optB88-vdW//rev-vdW-DF2 predicts that atomic H adsorbate/W(110) system (remark: the same calculation in rev-vdW-DF2 missed its lab check) has an E_form (ref. H2(g)) of -0.68 eV.

RPBE//rev-vdW-DF2 predicts that Cu(111) bearing a layer of Cu adatoms (periodic surface cell of 0.9 square nanometres) (remark: not checked against measurements; lies above a mixture of thinner and denser layers in rev-vdW-DF2) has an average formation energy per adsorbed species at 4.4 per square nanometre, referred to solid copper of 0.46 eV, an average formation energy per adsorbed species at 6.7 per square nanometre, referred to solid copper of 0.38 eV, an average formation energy per adsorbed species at 8.9 per square nanometre, referred to solid copper of 0.28 eV, an average formation energy per adsorbed species at 11.1 per square nanometre, referred to solid copper of 0.22 eV, an average formation energy per adsorbed species at 13.3 per square nanometre, referred to solid copper of 0.14 eV and an average formation energy per adsorbed species at 15.5 per square nanometre, referred to solid copper of 0.08 eV.